{"compound": "amorphous SiO₂ with 4.1×10¹⁴ OH/cm²", "system": "reaction O-[C5H13O2Si]* + HfI4 → O-HfI3* + [C5H13O2Si]I at a full inhibitor layer of trimethoxy(propyl)silane (bound by Si(nPr)(OMe)3 + H* → SiC5H13O2* + CH4O; 2.8 per nm²), 1.45 nm² cell, gas at 10 Pa", "method": "transition-state theory on r2SCAN+rVV10", "remark": "not checked against measurements; a higher saddle may lie on the way; an unconfirmed saddle; one patch of a glass that a learned potential made; the slab has a lower form; with estimated vibrations", "log10 of the prefactor of the reaction from the adsorbed state in s⁻¹ (250 °C)": 13.0, "log10 of the rate constant of the reaction from the adsorbed state in s⁻¹ (250 °C)": -14.4}
{"compound": "bare Ru(0001) slab", "system": "reaction benzotriazole → C6H4N3* + H* (by N-H scission), 1.01 nm² cell, gas at 10 Pa", "method": "transition-state theory on r2SCAN+rVV10", "remark": "this method missed its lab check on sticking probabilities; with estimated vibrations", "log10 of the prefactor of the reaction from the adsorbed state in s⁻¹ (250 °C)": 13.4, "log10 of the rate constant of the reaction from the adsorbed state in s⁻¹ (250 °C)": 7.6}